| Compound | Symmetry | Theory | Remark | Result |
|---|---|---|---|---|
| LaReN3 | No. 167 | r2SCAN | - | least plasma energy over polarisations 5.30 eV; ratio of the second-greatest to the greatest of the three principal plasma energies 0.98; share of sunlight that a flat surface absorbs 52 %; transmittance of daylight through a film 10 nm thick 34 %; plasmonic quality −ε1/ε2 at 633 nm 0.00; reflectance at 633 nm 33 % |
| Tb2AlGe3 | No. 62 | r2SCAN | 4f levels left out | calculated band gap 0.00 eV |